tribarium tungstate (Ba₃WO₆) (R-3), biaxial ε_∥ = -0.8%, (0001) plane by r2SCAN → effective mass of electrons 1.04 mₑ
Ga₆TeSe₂S₃, ultrathin sheet by LDA → effective mass of electrons 0.18 mₑ
Ge₃Si₃N₈ (C2) by PBEsol → effective mass of electrons 0.37 mₑ
indium(II) sulfide (InS), ultrathin sheet by PBE → effective mass of electrons 0.25 mₑ
In₃AlP₄ (P-43m), biaxial ε_∥ = +2.4%, (001) plane by r²SCAN+D3(BJ)-ATM → effective mass of electrons 0.13 mₑ
2H delafossite silver aluminium oxide, biaxial ε_∥ = +1.5%, (0001) plane by PBE+D3(BJ) → effective mass of electrons 0.46 mₑ
SrZnHf₂O₆ (P4/mmm) by PBEsol → effective mass of electrons 0.28 mₑ
thortveitite-type indium pyrosilicate, biaxial ε_∥ = +0.75%, (100) plane by PBE → effective mass of electrons 0.35 mₑ
InGa₂BN₄ (Cm) by PBEsol → effective mass of electrons 0.19 mₑ
Ruddlesden-Popper Sr₂ZrO₄, biaxial ε_∥ = -3%, (001) plane by r2SCAN (remark: doubtful) → effective mass of electrons 0.51 mₑ
N-phase sodium metaniobate by PBEsol → effective mass of electrons 0.85 mₑ
SnWO₅ (Cc), -3% strain along [010], no Poisson relaxation by AM05 (remark: doubtful) → effective mass of electrons 1.32 mₑ